[MACE-MPA-0 (machine-learned potential)] Ti2 W1 Zr1 [Fm-3m]: mean atomic volume = 17.6 Å^3/atom